Calculated properties

[PBEsol ΔSCF on r2SCAN+rVV10 geometries] bare AlN(10-10), surface Al atom (bonded to 3 N, and to N of the adsorbate; 0.1 Å above the adsorbate-free surface's top heavy atom) beside intact adsorbed SiMe3(NMe2), coverage 1.08 per nm² (remark: its lab check passed, but had no case like this; its calibration, in a metal, may not carry over; at best metastable, as a reacted form is lower): core-level Al 2p3/2 binding energy (from the vacuum level of the adsorbate-free surface, calibrated to one measured line) = 77.84 eV
[r2SCAN ΔSCF on r2SCAN+rVV10 geometries] bare NiAl(110) surface, surface Al atom (bonded to 6 Ni and 2 Al, and to O of the adsorbate; 0.2 Å above the adsorbate-free surface's top heavy atom) beside intact adsorbed iPrOH, coverage = 1.08/nm2 (remark: its lab check passed, but had no case like this; its calibration, in a metal, may not carry over): core-level Al 2p3/2 binding energy (from the Fermi level, calibrated to one measured line) = 72.84 eV
[HSE06 ΔSCF on r2SCAN+rVV10 geometries] amorphous Al2O3 with 7.2 F per nm², surface Al atom (bonded to 2 F and O, and to F of the adsorbate; 0.1 Å above the adsorbate-free surface's top heavy atom) beside reacted SiF4 (split into F3Si (on Al, F and O) and F (on Al)), coverage 0.90 per nm² (remark: its lab check passed, but had no case like this; one small patch, and a learned potential made the glass; the surface is metastable, as it has a lower form; its calibration, in a metal, may not carry over; other products may be lower): core-level Al 2p3/2 binding energy (from the vacuum level of the adsorbate-free surface, calibrated to one measured line) = 81.10 eV
[HSE06 ΔSCF on r2SCAN+rVV10 geometries] dried a-SiO2 slab with a free OH coverage of 1.4 nm⁻² and strained Si exposed at the surface, Al atom (in C5H13AlO; bonded to 2 C and O, and to O of the surface) of reacted AlMe2(OiPr) (inserted into a surface Si-O bond), coverage = 0.69/nm2 (remark: its lab check passed, but had no case like this; one small patch, and a learned potential made the glass; the surface is metastable, as it has a lower form; its calibration, in a metal, may not carry over; other products may be lower): core-level Al 2p3/2 binding energy (from the vacuum level of the adsorbate-free surface, calibrated to one measured line) = 79.02 eV
[RPBE ΔSCF on r2SCAN+rVV10 geometries] Ru(0001) with a quarter monolayer of atomic oxygen adsorbed at hcp hollows in a (2×2) arrangement, Al atom (in CH3Al; bonded to C, and to O and 2 Ru of the surface) of reacted AlHMe2 (split into CH4Al (on O and Ru) and CH3 (on Ru)), coverage = 0.99/nm2 (remark: its lab check passed, but had no case like this; its calibration, in a metal, may not carry over; other products may be lower): core-level Al 2p3/2 binding energy (from the Fermi level, calibrated to one measured line) = 73.09 eV
[RPBE ΔSCF on r2SCAN+rVV10 geometries] bare Al(111), surface Al atom (bonded to 6 Al, and to Cl and Mo of the adsorbate; 0.3 Å above the adsorbate-free surface's top heavy atom) beside the adsorbed product of the step MoOCl4 → MoOCl3* + Cl*, coverage 0.91 per nm² (remark: its lab check passed, but had no case like this; the product may have lower forms): core-level Al 2p3/2 binding energy (from the Fermi level, calibrated to one measured line) = 73.11 eV, core-level Al 2p3/2 binding-energy shift (relative to the substrate's own line) = 0.46 eV
[PBEsol ΔSCF on r2SCAN+rVV10 geometries] (2×1)-reconstructed Si(100) surface with each dimer atom capped by one H, Al atom (in C6H19AlN3; bonded to 3 N, and to Si of the surface) of reacted Al(NMe2)3 (turned into C6H19AlN3 (with H from the slab, on Si)), coverage = 0.85/nm2 (remark: its lab check passed, but had no case like this; its calibration, in a metal, may not carry over; other products may be lower): core-level Al 2p3/2 binding energy (from the vacuum level of the adsorbate-free surface, calibrated to one measured line) = 77.41 eV
[r2SCAN ΔSCF on r2SCAN+rVV10 geometries] gaseous isopropoxodimethylaluminium dimer ([AlMe2(OiPr)]2), Al atom (bonded to 2 O and 2 C; one of 2 alike), free molecule (remark: its lab check passed, but lacked some of these elements; its calibration, in a metal, may not carry over): core-level Al 2p3/2 binding energy (from the vacuum level, calibrated to one measured line) = 78.83 eV
[PBEsol ΔSCF on r2SCAN+rVV10 geometries] bare RuAl(110) surface, surface Al atom (bonded to 6 Ru and 4 Al, and to I and Ti of the adsorbate; 0.1 Å below the adsorbate-free surface's top heavy atom; one of 2 alike) beside reacted TiI4 (split into I3Ti (on Al and Ru) and I (on Al and Ru)), coverage = 1.00/nm2 (remark: its lab check passed, but had no case like this; its calibration, in a metal, may not carry over; other products may be lower): core-level Al 2p3/2 binding energy (from the Fermi level, calibrated to one measured line) = 72.06 eV
[PBEsol ΔSCF on r2SCAN+rVV10 geometries] hydroxylated monoclinic HfO2(-111), with 2.3 terminal OH and 2.3 bridging OH per nm², Al atom (in C4H10Al; bonded to 2 C, and to 2 O of the surface) of the adsorbed product of the step O-H* + AlEt3 → O-AlEt2* + C2H6, coverage 0.76 per nm² (remark: its lab check passed, but had no case like this; its calibration, in a metal, may not carry over; the product may have lower forms): core-level Al 2p3/2 binding energy (from the vacuum level of the adsorbate-free surface, calibrated to one measured line) = 77.65 eV
[HSE06 ΔSCF on r2SCAN+rVV10 geometries] amorphous InGaZnO4 with 6.9 OH per nm², Al atom (in C3H8AlO2; bonded to 2 O, and to 2 O of the surface) of the adsorbed product of the step O-AlMe(OiPr)* + H2O → O-Al(OH)(OiPr)* + CH4 (earlier: AlMe2(OiPr) monomer binds at O-H and loses Me as CH4), coverage 0.86 per nm² (remark: its lab check passed, but had no case like this; one small patch, and a learned potential made the glass; the surface is metastable, as it has a lower form; its calibration, in a metal, may not carry over; the product may have lower forms): core-level Al 2p3/2 binding energy (from the vacuum level of the adsorbate-free surface, calibrated to one measured line) = 78.61 eV
[PBEsol ΔSCF on r2SCAN+rVV10 geometries] bare Rh(111) surface, Al atom (bonded to H and 2 C, and to 3 Rh of the surface) of intact adsorbed AlHMe2, coverage = 1.01/nm2 (remark: its lab check passed, but had no case like this; its calibration, in a metal, may not carry over; at best metastable, as a reacted form is lower): core-level Al 2p3/2 binding energy (from the Fermi level, calibrated to one measured line) = 72.74 eV